{"formula": "NV⁻ (diamond host, strain (−0.8, −0.8, −0.4)%)", "xc": "ΔSCF r2SCAN", "photon energy of the ZPL [eV]": 1.937}
{"formula": "NV⁻ center in 3C-SiC with C at the cap site under (+0.3, +0.3, +2)% strain", "xc": "VASP (PBE, k-mesh)", "photon energy of the ZPL [eV]": 0.9267, "Stark dipole (z component) [D]": 0.547}